DFT results

RPBE on r2SCAN geometries run on niobium carbide in Fm-3m, interstitial zinc diffusion (remark: not checked against measurements; the ideal crystal is unstable in this method) finished: activation energy for migration in three dimensions = 2.07 eV, dissolution energy of Zn at the rate-limiting saddle point (reference: bulk zinc) = 9.16 eV
optB86b-vdW on r2SCAN geometries run on RuAl in Pm-3m, Rh migration by the vacancy mechanism, on Ru's site, paired with a vacancy of Ru (remark: not checked against measurements; activation energies built on it missed their lab check) finished: activation energy for migration in three dimensions = 2.18 eV, peak energy of the highest impurity–vacancy exchange step, measured from the most strongly bound impurity–vacancy pair = 2.15 eV